Relaxed structures from a DFT study of interstitial Mo at the perfect 60° dislocation in Si (Fd-3m)

They can include metastable forms and reference structures, such as a clean host or a free molecule. Learned potentials proposed many of the starting structures, and made any amorphous part.

The defect in the dipole's cell (MoSi576), relaxed in r2SCAN:
577
Lattice="18.2425 -18.9558 -1.0481 21.6862 18.9558 0.6063 0 0 15.3992" pbc="T T T"
Si 23.824 -0.4 -0.183
Si 25.965 0.441 -0.197
Si 17.627 -2.761 -0.061
Si 19.825 -16.197 0.008
Si 22.11 -15.4 0.022
Si 15.477 -3.597 0.007
Si 22.109 -3.557 -0.034
Si 24.318 -2.737 -0.017
Si 15.49 -15.424 0.066
Si 15.64 -13.075 0.134
Si 22.275 -13.031 0.071
Si 24.549 -12.27 0.113
Si 17.845 -12.246 0.088
Si 17.891 -9.887 0.106
Si 24.594 -9.874 0.11
Si 20.102 -9.083 0.082
Si 13.498 -6.833 0.145
Si 20.048 -6.72 0.051
Si 26.807 -6.652 0.132
Si 15.64 -5.95 0.087
Si 22.259 -5.922 0.05
Si 29.118 -3.253 0.101
Si 11.297 -3.18 0.143
Si 13.539 -9.151 0.174
Si 26.855 -9.082 0.173
Si 29.045 -5.796 0.199
Si 11.34 -9.882 0.342
Mo 31.385 -5.012 0.272
Si 31.518 -2.556 0.317
Si 10.891 -0.932 0.331
Si 9.126 -6.143 0.482
Si 38.801 -0.42 0.509
Si 32.252 -0.284 0.455
Si 34.528 0.415 0.515
Si 6.911 -6.784 0.603
Si 9.142 -3.858 0.587
Si 34.958 2.747 0.727
Si 4.989 -2.746 0.755
Si 30.793 3.839 0.895
Si 33.024 6.768 0.878
Si 5.434 -0.411 0.968
Si 7.708 0.309 1.038
Si 1.148 0.417 0.972
Si 30.81 6.125 1
Si 29.047 0.912 1.147
Si 8.4 2.618 1.134
Si 28.595 9.866 1.14
Si 28.638 3.16 1.338
Si 10.841 3.286 1.343
Si 10.839 5.739 1.298
Si 26.438 6.817 1.336
Si 13.085 9.042 1.314
Si 26.396 9.135 1.307
Si 24.3 13.069 1.349
Si 17.675 5.911 1.433
Si 24.296 5.935 1.394
Si 13.093 6.623 1.361
Si 19.886 6.71 1.431
Si 19.833 9.074 1.401
Si 15.32 9.872 1.374
Si 22.045 9.878 1.376
Si 22.094 12.238 1.395
Si 15.404 12.267 1.371
Si 17.665 13.041 1.417
Si 24.455 15.42 1.417
Si 15.622 2.723 1.496
Si 22.31 2.748 1.541
Si 17.83 3.546 1.515
Si 24.46 3.582 1.472
Si 17.85 15.397 1.457
Si 20.126 16.194 1.472
Si 13.975 -0.459 1.675
Si 20.54 -0.412 1.726
Si 27.189 -0.302 1.749
Si 16.114 0.387 1.663
Si 22.716 0.406 1.733
Si 18.76 -15.396 1.945
Si 18.757 -3.567 1.88
Si 25.552 -3.493 1.94
Si 14.375 -2.809 1.927
Si 20.941 -2.759 1.868
Si 16.526 -16.235 1.968
Si 18.931 -13.036 2.002
Si 21.169 -12.236 1.997
Si 21.22 -9.869 2.007
Si 16.795 -9.096 2.037
Si 23.458 -9.079 2.025
Si 16.737 -6.743 2.012
Si 23.413 -6.7 1.989
Si 18.921 -5.927 1.968
Si 25.645 -5.876 2.041
Si 12.363 -3.908 2.047
Si 27.805 -2.621 1.984
Si 14.577 -12.26 2.067
Si 14.611 -9.923 2.096
Si 27.977 -9.929 2.116
Si 12.434 -6.19 2.123
Si 30.216 -6.67 2.162
Si 10.235 -9.164 2.305
Si 32.536 -5.896 2.303
Si 32.669 -3.506 2.294
Si 34.996 -2.767 2.331
Si 31.165 0.718 2.274
Si 10.228 -6.864 2.367
Si 35.51 -0.433 2.433
Si 8.123 -2.952 2.547
Si 37.774 0.384 2.452
Si 5.863 -5.963 2.552
Si 5.936 -3.637 2.648
Si 33.958 3.617 2.67
Si 10.845 -0.899 2.777
Si 31.753 2.942 2.765
Si 34.057 5.947 2.775
Si 2.189 -0.396 2.897
Si 4.477 0.406 2.937
Si 8.567 -0.67 2.959
Si 4.953 2.742 2.995
Si 29.716 6.827 2.975
Si 29.696 9.13 3.036
Si 7.298 3.463 3.061
Si 7.419 5.854 3.095
Si 27.55 6.049 3.242
Si 9.707 6.593 3.2
Si 11.971 9.876 3.22
Si 25.306 9.936 3.226
Si 12.149 2.622 3.324
Si 14.285 5.872 3.309
Si 16.518 6.694 3.343
Si 23.19 6.728 3.318
Si 16.474 9.076 3.303
Si 23.134 9.082 3.294
Si 18.714 9.863 3.323
Si 18.771 12.231 3.333
Si 25.342 12.262 3.259
Si 21.012 13.031 3.331
Si 25.56 2.794 3.414
Si 14.396 3.49 3.386
Si 21.175 3.559 3.447
Si 27.646 3.723 3.37
Si 21.006 5.917 3.362
Si 21.19 15.391 3.388
Si 23.432 16.222 3.371
Si 12.689 0.303 3.503
Si 18.993 2.748 3.462
Si 17.222 -0.424 3.631
Si 19.385 0.401 3.623
Si 23.927 -0.389 3.681
Si 26.096 0.484 3.677
Si 22.111 -3.552 3.814
Si 17.635 -2.767 3.795
Si 24.327 -2.737 3.835
Si 19.824 -16.195 3.859
Si 15.468 -15.431 3.9
Si 22.105 -15.393 3.871
Si 22.273 -13.027 3.921
Si 17.841 -12.25 3.935
Si 20.101 -9.084 3.93
Si 20.047 -6.719 3.898
Si 15.639 -5.956 3.942
Si 22.259 -5.92 3.9
Si 15.488 -3.602 3.852
Si 11.22 -3 3.857
Si 15.631 -13.076 3.972
Si 24.546 -12.266 3.96
Si 17.889 -9.89 3.955
Si 24.594 -9.873 3.958
Si 26.85 -9.075 4.018
Si 13.511 -6.872 4.05
Si 26.839 -6.649 3.978
Si 29.087 -5.758 4.032
Si 29.084 -3.314 3.969
Si 13.543 -9.182 4.054
Si 11.337 -9.904 4.198
Si 31.497 -2.641 4.166
Si 32.062 -0.306 4.203
Si 9.135 -6.098 4.319
Si 34.407 0.408 4.319
Si 6.921 -6.757 4.445
Si 9.134 -3.799 4.412
Si 38.808 -0.429 4.364
Si 5.014 -2.748 4.622
Si 34.926 2.733 4.558
Si 33.015 6.744 4.737
Si 1.134 0.421 4.816
Si 30.802 3.788 4.773
Si 5.534 -0.423 4.859
Si 30.801 6.086 4.864
Si 7.878 0.287 4.976
Si 8.432 2.623 4.995
Si 28.598 9.891 4.984
Si 26.424 6.859 5.131
Si 26.392 9.169 5.128
Si 10.855 3.293 5.202
Si 10.845 5.741 5.153
Si 24.296 5.942 5.238
Si 13.096 6.625 5.216
Si 13.086 9.045 5.171
Si 19.832 9.073 5.25
Si 15.34 9.838 5.231
Si 22.045 9.878 5.226
Si 22.096 12.239 5.247
Si 24.306 13.064 5.21
Si 15.612 2.723 5.344
Si 28.717 2.985 5.324
Si 24.449 3.587 5.326
Si 17.671 5.91 5.283
Si 19.884 6.708 5.284
Si 15.4 12.229 5.253
Si 17.668 13.02 5.262
Si 17.832 15.384 5.306
Si 24.471 15.419 5.281
Si 20.115 16.188 5.32
Si 22.302 2.755 5.384
Si 17.826 3.541 5.365
Si 13.844 -0.504 5.498
Si 16.01 0.375 5.499
Si 22.715 0.412 5.549
Si 20.551 -0.413 5.557
Si 18.761 -3.571 5.733
Si 20.943 -2.76 5.717
Si 27.249 -0.32 5.673
Si 16.507 -16.232 5.81
Si 18.75 -15.401 5.793
Si 21.165 -12.24 5.848
Si 23.413 -6.704 5.838
Si 18.928 -5.929 5.82
Si 12.291 -3.739 5.81
Si 25.54 -3.507 5.794
Si 14.378 -2.812 5.764
Si 27.788 -2.64 5.848
Si 18.925 -13.04 5.852
Si 14.594 -12.275 5.922
Si 21.216 -9.872 5.857
Si 16.8 -9.095 5.888
Si 23.455 -9.084 5.874
Si 16.745 -6.741 5.863
Si 12.385 -6.064 5.939
Si 25.647 -5.89 5.879
Si 14.629 -9.949 5.955
Si 27.973 -9.919 5.964
Si 30.221 -6.615 5.987
Si 10.239 -9.145 6.146
Si 32.506 -5.866 6.093
Si 32.633 -3.475 6.105
Si 10.22 -6.842 6.206
Si 34.981 -2.754 6.181
Si 35.463 -0.418 6.243
Si 31.372 0.655 6.218
Si 37.751 0.386 6.283
Si 5.881 -5.959 6.408
Si 8.185 -2.951 6.421
Si 29.093 0.883 6.4
Si 5.981 -3.628 6.513
Si 34.002 3.622 6.531
Si 31.815 2.937 6.634
Si 34.074 5.949 6.629
Si 2.168 -0.393 6.728
Si 4.438 0.417 6.747
Si 4.952 2.748 6.836
Si 29.706 6.851 6.816
Si 8.768 -0.727 6.917
Si 7.299 3.479 6.901
Si 7.418 5.866 6.94
Si 29.699 9.15 6.877
Si 9.707 6.603 7.048
Si 27.573 3.894 7.133
Si 27.501 6.176 7.058
Si 23.14 9.085 7.144
Si 11.96 9.904 7.071
Si 25.324 9.912 7.086
Si 25.361 12.249 7.115
Si 12.151 2.59 7.183
Si 14.393 3.479 7.241
Si 14.282 5.863 7.162
Si 21.013 5.917 7.213
Si 16.517 6.68 7.199
Si 23.198 6.731 7.168
Si 16.481 9.058 7.164
Si 18.716 9.856 7.176
Si 18.768 12.225 7.187
Si 21.007 13.027 7.18
Si 21.179 15.388 7.235
Si 23.416 16.225 7.213
Si 18.996 2.748 7.311
Si 25.561 2.795 7.252
Si 21.18 3.556 7.3
Si 17.221 -0.42 7.446
Si 12.752 0.277 7.427
Si 23.823 -0.4 7.516
Si 19.397 0.4 7.453
Si 25.962 0.444 7.502
Si 17.626 -2.762 7.638
Si 19.822 -16.199 7.708
Si 22.108 -15.401 7.722
Si 22.257 -5.924 7.75
Si 15.477 -3.598 7.707
Si 22.105 -3.559 7.664
Si 24.312 -2.737 7.681
Si 15.483 -15.432 7.764
Si 15.637 -13.081 7.833
Si 22.273 -13.033 7.771
Si 24.547 -12.27 7.812
Si 17.842 -12.249 7.788
Si 17.89 -9.89 7.806
Si 24.593 -9.875 7.81
Si 20.101 -9.085 7.782
Si 13.498 -6.833 7.845
Si 20.047 -6.722 7.751
Si 26.839 -6.648 7.824
Si 15.639 -5.95 7.787
Si 29.093 -3.304 7.83
Si 11.298 -3.18 7.843
Si 13.539 -9.151 7.874
Si 26.848 -9.074 7.869
Si 29.09 -5.758 7.889
Si 11.34 -9.881 8.041
Si 31.535 -2.631 8.035
Si 10.891 -0.932 8.031
Si 32.23 -0.323 8.138
Si 9.126 -6.143 8.182
Si 38.793 -0.423 8.209
Si 34.505 0.398 8.211
Si 6.911 -6.784 8.304
Si 9.143 -3.857 8.287
Si 34.95 2.733 8.424
Si 4.989 -2.746 8.455
Si 30.795 3.844 8.593
Si 33.025 6.769 8.578
Si 5.434 -0.411 8.668
Si 7.709 0.309 8.738
Si 1.144 0.413 8.671
Si 30.81 6.129 8.699
Si 29.046 0.917 8.846
Si 8.4 2.619 8.834
Si 28.595 9.866 8.841
Si 28.64 3.165 9.036
Si 10.841 3.288 9.043
Si 10.84 5.742 8.998
Si 26.437 6.819 9.036
Si 13.083 9.06 9.017
Si 26.395 9.137 9.007
Si 24.301 13.069 9.048
Si 17.678 5.908 9.135
Si 24.295 5.937 9.094
Si 13.092 6.633 9.062
Si 19.887 6.71 9.132
Si 19.834 9.074 9.101
Si 15.339 9.861 9.073
Si 22.046 9.878 9.076
Si 22.094 12.238 9.094
Si 15.386 12.257 9.068
Si 17.66 13.023 9.111
Si 24.455 15.42 9.117
Si 15.623 2.722 9.197
Si 22.309 2.75 9.241
Si 17.831 3.543 9.216
Si 24.459 3.584 9.173
Si 17.825 15.392 9.157
Si 20.113 16.19 9.172
Si 13.975 -0.459 9.375
Si 20.539 -0.412 9.426
Si 27.184 -0.29 9.45
Si 16.114 0.386 9.364
Si 22.716 0.407 9.433
Si 18.758 -15.397 9.645
Si 18.755 -3.568 9.579
Si 25.54 -3.496 9.638
Si 14.375 -2.809 9.627
Si 20.939 -2.76 9.567
Si 16.522 -16.236 9.668
Si 18.93 -13.037 9.702
Si 21.168 -12.236 9.697
Si 21.22 -9.869 9.707
Si 16.795 -9.097 9.736
Si 23.457 -9.079 9.724
Si 16.736 -6.744 9.712
Si 23.418 -6.699 9.686
Si 18.92 -5.928 9.668
Si 25.651 -5.881 9.725
Si 12.363 -3.908 9.747
Si 27.78 -2.605 9.686
Si 14.576 -12.261 9.766
Si 14.611 -9.925 9.795
Si 27.972 -9.922 9.813
Si 30.221 -6.619 9.844
Si 12.434 -6.19 9.823
Si 32.506 -5.873 9.933
Si 10.235 -9.164 10.005
Si 32.634 -3.488 9.969
Si 34.982 -2.759 10.044
Si 31.171 0.716 9.957
Si 10.228 -6.864 10.067
Si 35.502 -0.429 10.132
Si 8.124 -2.952 10.247
Si 37.771 0.383 10.153
Si 5.863 -5.963 10.252
Si 5.937 -3.637 10.348
Si 33.958 3.614 10.367
Si 10.845 -0.899 10.476
Si 31.754 2.939 10.459
Si 34.057 5.944 10.473
Si 2.188 -0.397 10.597
Si 4.477 0.406 10.636
Si 8.567 -0.67 10.659
Si 4.952 2.743 10.694
Si 29.717 6.825 10.677
Si 29.697 9.129 10.737
Si 7.299 3.465 10.761
Si 7.419 5.856 10.794
Si 27.55 6.049 10.942
Si 9.707 6.598 10.899
Si 11.959 9.902 10.924
Si 25.306 9.936 10.927
Si 12.149 2.623 11.023
Si 14.285 5.875 11.007
Si 16.52 6.689 11.045
Si 23.19 6.728 11.018
Si 16.48 9.069 11.006
Si 23.134 9.083 10.995
Si 18.718 9.861 11.026
Si 18.773 12.23 11.033
Si 25.342 12.262 10.959
Si 21.013 13.031 11.03
Si 25.559 2.797 11.115
Si 14.396 3.492 11.085
Si 21.175 3.559 11.147
Si 27.646 3.723 11.069
Si 21.006 5.918 11.064
Si 21.186 15.392 11.087
Si 23.43 16.221 11.071
Si 12.69 0.304 11.203
Si 18.993 2.747 11.163
Si 17.222 -0.425 11.331
Si 19.385 0.4 11.323
Si 23.926 -0.388 11.38
Si 26.094 0.489 11.381
Si 22.108 -3.553 11.513
Si 17.635 -2.767 11.495
Si 24.322 -2.736 11.532
Si 19.824 -16.194 11.559
Si 15.468 -15.43 11.601
Si 22.106 -15.392 11.571
Si 22.273 -13.026 11.62
Si 17.841 -12.25 11.635
Si 20.101 -9.083 11.63
Si 20.048 -6.719 11.597
Si 15.639 -5.957 11.642
Si 22.26 -5.92 11.596
Si 15.488 -3.602 11.552
Si 11.22 -3 11.557
Si 15.631 -13.076 11.671
Si 24.547 -12.264 11.66
Si 17.889 -9.889 11.654
Si 24.595 -9.871 11.658
Si 26.851 -9.072 11.719
Si 13.511 -6.873 11.749
Si 26.84 -6.645 11.672
Si 29.086 -5.745 11.739
Si 29.077 -3.305 11.66
Si 13.542 -9.183 11.753
Si 11.336 -9.906 11.897
Si 31.49 -2.63 11.867
Si 32.062 -0.301 11.895
Si 9.135 -6.098 12.019
Si 34.406 0.409 12.021
Si 6.921 -6.757 12.145
Si 9.134 -3.799 12.111
Si 38.807 -0.426 12.065
Si 5.014 -2.748 12.321
Si 34.926 2.734 12.258
Si 33.015 6.741 12.436
Si 1.134 0.422 12.516
Si 30.804 3.777 12.472
Si 5.534 -0.423 12.558
Si 30.802 6.077 12.563
Si 7.878 0.288 12.676
Si 8.432 2.625 12.694
Si 28.599 9.89 12.685
Si 26.425 6.857 12.831
Si 26.393 9.168 12.828
Si 10.856 3.296 12.901
Si 10.846 5.746 12.852
Si 24.296 5.943 12.939
Si 13.095 6.633 12.912
Si 13.081 9.058 12.87
Si 15.338 9.846 12.926
Si 22.045 9.878 12.928
Si 15.409 12.239 12.886
Si 22.094 12.239 12.948
Si 24.305 13.064 12.91
Si 15.612 2.723 13.043
Si 28.717 2.978 13.022
Si 24.449 3.588 13.028
Si 17.671 5.91 12.987
Si 19.884 6.708 12.985
Si 19.832 9.074 12.954
Si 17.675 13.027 12.965
Si 17.831 15.391 13.012
Si 24.471 15.419 12.98
Si 20.115 16.191 13.022
Si 22.302 2.754 13.084
Si 17.826 3.542 13.067
Si 13.843 -0.504 13.198
Si 16.01 0.375 13.198
Si 22.715 0.411 13.249
Si 20.552 -0.413 13.257
Si 18.761 -3.571 13.434
Si 20.944 -2.76 13.418
Si 27.249 -0.325 13.373
Si 16.511 -16.228 13.511
Si 18.753 -15.398 13.494
Si 21.167 -12.238 13.548
Si 23.411 -6.705 13.536
Si 18.929 -5.929 13.519
Si 12.291 -3.739 13.51
Si 25.539 -3.504 13.488
Si 14.378 -2.812 13.464
Si 27.79 -2.65 13.537
Si 18.927 -13.038 13.552
Si 14.594 -12.275 13.622
Si 21.217 -9.871 13.557
Si 16.8 -9.095 13.587
Si 23.456 -9.084 13.574
Si 16.745 -6.741 13.563
Si 12.385 -6.064 13.639
Si 25.643 -5.884 13.568
Si 14.629 -9.95 13.655
Si 27.976 -9.918 13.663
Si 30.221 -6.632 13.673
Si 32.554 -5.869 13.722
Si 10.239 -9.146 13.845
Si 32.656 -3.443 13.774
Si 10.22 -6.843 13.906
Si 34.993 -2.749 13.896
Si 35.47 -0.414 13.944
Si 31.369 0.644 13.915
Si 37.754 0.392 13.985
Si 5.88 -5.959 14.107
Si 8.185 -2.951 14.12
Si 29.093 0.876 14.104
Si 5.981 -3.628 14.212
Si 34.002 3.621 14.231
Si 31.817 2.928 14.338
Si 34.073 5.948 14.329
Si 2.169 -0.392 14.427
Si 4.438 0.418 14.446
Si 4.952 2.749 14.536
Si 29.708 6.846 14.514
Si 8.768 -0.727 14.616
Si 7.299 3.479 14.601
Si 7.418 5.866 14.639
Si 29.7 9.147 14.576
Si 9.707 6.604 14.748
Si 27.575 3.889 14.832
Si 27.502 6.172 14.758
Si 23.14 9.085 14.845
Si 11.966 9.9 14.783
Si 25.324 9.911 14.786
Si 25.36 12.248 14.815
Si 12.151 2.591 14.882
Si 14.393 3.48 14.938
Si 14.282 5.865 14.858
Si 21.014 5.916 14.914
Si 16.513 6.69 14.899
Si 23.198 6.731 14.869
Si 16.473 9.073 14.866
Si 18.712 9.861 14.878
Si 18.765 12.229 14.892
Si 21.006 13.028 14.881
Si 21.182 15.388 14.934
Si 23.418 16.226 14.912
Si 18.996 2.748 15.012
Si 25.562 2.792 14.952
Si 21.18 3.555 15
Si 17.221 -0.419 15.146
Si 12.752 0.277 15.126
Si 19.397 0.4 15.153
